Calculated properties

With DD-r2SCAN, we obtain for a H interstitial complexed with a substitutional N impurity at the O site in rhombohedral perovskite AlLaO₃ (most favourable atomic arrangement for each defect charge) (remark: rough, as the host's stress is far from linear; the pair may not be bound; not checked against measurements) a pressure coefficient of the transition level's height above the valence band (0/-2) of 14 meV/GPa and a pressure coefficient of the transition level's depth below the conduction band (0/-2) of -23 meV/GPa.